DFT results

| Crystal | Symmetry | Functional | Density of states within about 0.4 eV of the Fermi level [states/eV per atom] | Highest zone-centre vibration of the computed cell [cm⁻¹] |
|---|---|---|---|---|
| ScHf5 | P-62m | DFT-r2SCAN | 0.758 | 214.2 |